Calculated properties

We ran PBEsol + Boltzmann transport with a constant mean free path on Pd3Bi2Se2 (space group C2/m) (r2SCAN structure, axes c < b < a) (remark: not checked against measurements) and found that its transverse orbital magnetoresistance Δρ/ρ (averaged over three axes, with field times mean free path at 100 T nm) is 1.6 %, its transverse orbital magnetoresistance Δρ/ρ (averaged over three axes, with field times mean free path at 1000 T nm) is 48 %, its longitudinal orbital magnetoresistance Δρ/ρ (averaged over three axes, with field times mean free path at 100 T nm) is 0.80 % and its longitudinal orbital magnetoresistance Δρ/ρ (averaged over three axes, with field times mean free path at 1000 T nm) is 17 %.
We ran r²SCAN + spin-orbit coupling + Boltzmann transport with a constant mean free path on BaCd (space group Pm-3m) (r2SCAN structure) (remark: not checked against measurements) and found that its transverse orbital magnetoresistance Δρ/ρ (averaged over three axes, with field times mean free path at 100 T nm) is 0.39 %, its transverse orbital magnetoresistance Δρ/ρ (averaged over three axes, with field times mean free path at 1000 T nm) is 23 %, its longitudinal orbital magnetoresistance Δρ/ρ (averaged over three axes, with field times mean free path at 100 T nm) is 0.046 % and its longitudinal orbital magnetoresistance Δρ/ρ (averaged over three axes, with field times mean free path at 1000 T nm) is 1.5 %.
When La₄MgIr (space group F-43m, No. 216) (r2SCAN-relaxed structure) is calculated with HSE06 + Boltzmann transport with a constant mean free path (remark: not checked against measurements), the transverse orbital magnetoresistance Δρ/ρ (averaged over three axes, with field times mean free path at 100 T nm) is 3.6 %, the transverse orbital magnetoresistance Δρ/ρ (averaged over three axes, with field times mean free path at 1000 T nm) is 100 %, the longitudinal orbital magnetoresistance Δρ/ρ (averaged over three axes, with field times mean free path at 100 T nm) is 1.2 % and the longitudinal orbital magnetoresistance Δρ/ρ (averaged over three axes, with field times mean free path at 1000 T nm) is 14 %.
We ran HSE06 + Boltzmann transport with a constant mean free path on LaAuIn (space group P-62m, No. 189) (r2SCAN-relaxed structure) (remark: not checked against measurements) and found that its transverse orbital magnetoresistance Δρ/ρ (averaged over three axes, with field times mean free path at 100 T nm) is 0.56 %, its transverse orbital magnetoresistance Δρ/ρ (averaged over three axes, with field times mean free path at 1000 T nm) is 25 %, its longitudinal orbital magnetoresistance Δρ/ρ (averaged over three axes, with field times mean free path at 100 T nm) is 0.19 % and its longitudinal orbital magnetoresistance Δρ/ρ (averaged over three axes, with field times mean free path at 1000 T nm) is 7.5 %.
We ran r²SCAN + Boltzmann transport with a constant mean free path on CaBe₂Ge₂ (space group P4/nmm, No. 129) (r2SCAN-relaxed structure) (remark: not checked against measurements) and found that its transverse orbital magnetoresistance Δρ/ρ (averaged over three axes, with field times mean free path at 100 T nm) is 1.9 %, its transverse orbital magnetoresistance Δρ/ρ (averaged over three axes, with field times mean free path at 1000 T nm) is 78 %, its longitudinal orbital magnetoresistance Δρ/ρ (averaged over three axes, with field times mean free path at 100 T nm) is 0.79 % and its longitudinal orbital magnetoresistance Δρ/ρ (averaged over three axes, with field times mean free path at 1000 T nm) is 11 %.
We ran r²SCAN + spin-orbit coupling + Boltzmann transport with a constant mean free path on SrNi₁₂B₆ (space group R-3m, No. 166) (r2SCAN-relaxed structure) (remark: not checked against measurements) and found that its transverse orbital magnetoresistance Δρ/ρ (averaged over three axes, with field times mean free path at 100 T nm) is 2.1 %, its transverse orbital magnetoresistance Δρ/ρ (averaged over three axes, with field times mean free path at 1000 T nm) is 46 %, its longitudinal orbital magnetoresistance Δρ/ρ (averaged over three axes, with field times mean free path at 100 T nm) is 0.97 % and its longitudinal orbital magnetoresistance Δρ/ρ (averaged over three axes, with field times mean free path at 1000 T nm) is 21 %.
We ran LAK + Boltzmann transport with a constant mean free path on A15 Nb₃Os (r2SCAN-relaxed structure) (remark: not checked against measurements) and found that its transverse orbital magnetoresistance Δρ/ρ (averaged over three axes, with field times mean free path at 100 T nm) is 1.3 %, its transverse orbital magnetoresistance Δρ/ρ (averaged over three axes, with field times mean free path at 1000 T nm) is 49 %, its longitudinal orbital magnetoresistance Δρ/ρ (averaged over three axes, with field times mean free path at 100 T nm) is 0.73 % and its longitudinal orbital magnetoresistance Δρ/ρ (averaged over three axes, with field times mean free path at 1000 T nm) is 15 %.
When face-centered cubic barium metal (r2SCAN-relaxed structure) is calculated with LAK + Boltzmann transport with a constant mean free path (remark: not checked against measurements; the lattice has imaginary phonons at 295 K in one or more functionals), the transverse orbital magnetoresistance Δρ/ρ (averaged over three axes, with field times mean free path at 100 T nm) is 11 %, the transverse orbital magnetoresistance Δρ/ρ (averaged over three axes, with field times mean free path at 1000 T nm) is 280 %, the longitudinal orbital magnetoresistance Δρ/ρ (averaged over three axes, with field times mean free path at 100 T nm) is 11 % and the longitudinal orbital magnetoresistance Δρ/ρ (averaged over three axes, with field times mean free path at 1000 T nm) is 150 %.
We ran r²SCAN + Boltzmann transport with a constant mean free path on Zr₂Al₄C₅ (space group R-3m, No. 166) (r2SCAN-relaxed structure) (remark: not checked against measurements) and found that its transverse orbital magnetoresistance Δρ/ρ (averaged over three axes, with field times mean free path at 100 T nm) is 1.7 %, its transverse orbital magnetoresistance Δρ/ρ (averaged over three axes, with field times mean free path at 1000 T nm) is 55 %, its longitudinal orbital magnetoresistance Δρ/ρ (averaged over three axes, with field times mean free path at 100 T nm) is 0.68 % and its longitudinal orbital magnetoresistance Δρ/ρ (averaged over three axes, with field times mean free path at 1000 T nm) is 12 %.
We ran PBEsol + Boltzmann transport with a constant mean free path on Co₂Al₉ (space group P2₁/c, No. 14) (r²SCAN geometry, a < b < c setting) (remark: not checked against measurements) and found that its transverse orbital magnetoresistance Δρ/ρ (averaged over three axes, with field times mean free path at 100 T nm) is 3.3 %, its transverse orbital magnetoresistance Δρ/ρ (averaged over three axes, with field times mean free path at 1000 T nm) is 70 %, its longitudinal orbital magnetoresistance Δρ/ρ (averaged over three axes, with field times mean free path at 100 T nm) is 1.8 % and its longitudinal orbital magnetoresistance Δρ/ρ (averaged over three axes, with field times mean free path at 1000 T nm) is 32 %.
We ran LAK + Boltzmann transport with a constant mean free path on SrCu₂Ge₂ (space group I4/mmm, No. 139) (r2SCAN-relaxed structure) (remark: not checked against measurements) and found that its transverse orbital magnetoresistance Δρ/ρ (averaged over three axes, with field times mean free path at 100 T nm) is 0.67 %, its transverse orbital magnetoresistance Δρ/ρ (averaged over three axes, with field times mean free path at 1000 T nm) is 21 %, its longitudinal orbital magnetoresistance Δρ/ρ (averaged over three axes, with field times mean free path at 100 T nm) is 0.19 % and its longitudinal orbital magnetoresistance Δρ/ρ (averaged over three axes, with field times mean free path at 1000 T nm) is 7.3 %.
When RbCu4S3 (space group P4/mmm) (r2SCAN structure) is calculated with r²SCAN + spin-orbit coupling + Boltzmann transport with a constant mean free path (remark: not checked against measurements), the transverse orbital magnetoresistance Δρ/ρ (averaged over three axes, with field times mean free path at 100 T nm) is 0.60 %, the transverse orbital magnetoresistance Δρ/ρ (averaged over three axes, with field times mean free path at 1000 T nm) is 24 %, the longitudinal orbital magnetoresistance Δρ/ρ (averaged over three axes, with field times mean free path at 100 T nm) is 0.10 % and the longitudinal orbital magnetoresistance Δρ/ρ (averaged over three axes, with field times mean free path at 1000 T nm) is 1.8 %.